r2SCAN predicts that an O atom (bonded to 3 In and 1 Ga; 3.78 Å from the defect) at interstitial H (charge +1; as a hydroxyl; nearest metals Ga at 2.4 Å, Ga at 2.5 Å, Zn at 2.7 Å, Ga at 3.0 Å and Ga at 3.1 Å) in am-InGaZnO4 (remark: not checked against measurements; a learned potential made the glass; without the cell's charged background, about 0.2 eV higher per unit of positive charge; with the core hole its sign may differ) has an initial-state ΔBE(O 1s) vs. the O mean in the defect-free film of 0.06 eV and an initial-state chemical shift of the O 1s XPS binding energy from the same atom's defect-free value of 0.14 eV.